DFT results

Crystal & Space group & Theory & Result \\
\hline
LuThPt & Cmcm & r2SCAN meta-GGA & calculated VBM–CBM gap 0.00 eV \\
chalcopyrite CuAlS2 & - & r2SCAN+rVV10 & net magnetic moment μ 0.00 μB/atom \\
LiMg2NTe & P4/mmm & DFT (PBE) & net magnetic moment μ 0.00 μB/atom \\
BaCaFe4O8 & P-31m & r2SCAN+U & largest site-resolved magnetic moment 3.66 Bohr magnetons; magnetic polarization J 0.00 T; ferromagnetic stabilization energy relative to the lowest competing magnetic order -316.4 meV per magnetic atom \\